Simulation summary

Task: estimate the HSE06 on r²SCAN geometries result for an O atom (bonded to 2 In and 1 Zn; 3.63 Å from the defect) at an O vacancy holding one H (charge +1; as H on metal; the missing O was bonded to 2 In and 1 Zn; nearest metals Zn at 1.9 Å, In at 2.1 Å, In at 2.3 Å, Ga at 3.2 Å and Ga at 3.3 Å) in InGaZnO$_4$ quenched into the amorphous state at 270 K ps⁻¹ (remark: such values missed their lab check; a learned potential made the glass).
Answer: ¹⁷O QCC (C_Q) 3.90 MHz